Simulation summary

| crystal | symmetry | case | functional | VBM depth below vacuum [eV] | expt. |
|---|---|---|---|---|---|
| Ga2NAs | R3m | (11-20) surface, 7.2 Å film | PBE+D3(BJ) | 4.54 | - |
| WSeS (tungsten sulfoselenide) | C2/m, No. 12 | two-dimensional (2D) nanosheet, 1L | GGA-PBE | 5.36 | - |
| ordered GaP₀.₂₅As₀.₇₅ | R3m, No. 160 | (112̄0) facet, 4.0-Å-thick slab | GGA-PBEsol | 5.27 | - |
| ordered Sc₀.₅Al₀.₅N | P6̄m2, No. 187 | (112̄0) facet, 3.5-Å-thick slab | LDA | 3.95 | - |
| ordered Hf₀.₅Ti₀.₅O₂ | Pmc2₁, No. 26 | (110) facet, 10.7-Å-thick slab | GGA-PBEsol | 7.44 | - |
| beta-silicon carbide | - | (110) facet, d_slab = 7.8 Å, hydrogen termination | optB88-vdW | 5.37 | - |
| LaLuO3 | P3m1 | (11-20) surface, 3.8 Å film | PBE0@PBE | 6.21 | - |
| 2H-tin disulfide | - | two-dimensional (2D) nanosheet, 2 monolayers | PBE+D2 | 6.73 | SnS2 (P-3m1): ionisation energy = 6.54 eV |